Q: What does Boltzmann equation in PET-MAD, on a structure that the potential relaxed and DFT didn't give for BaSc2Te4 (space group #62) (temperature: 300)?
A: The mean lattice thermal conductivity at 300 K by the Boltzmann equation in a learned potential is 2.10 W/(m K), the lattice thermal conductivity in its best direction at 300 K by the Boltzmann equation in a learned potential is 3.11 W/(m K), the lattice thermal conductivity in its worst direction at 300 K by the Boltzmann equation in a learned potential is 1.53 W/(m K), the ratio of the best direction's lattice thermal conductivity to the worst's at 300 K by the Boltzmann equation in a learned potential is 2.04, the mean lattice thermal conductivity with one isotope of each element at 300 K by the Boltzmann equation in a learned potential is 2.12 W/(m K) and the mean width of the phonons, as a share of their frequency, at 300 K by the Boltzmann equation in a learned potential is 1.39 %.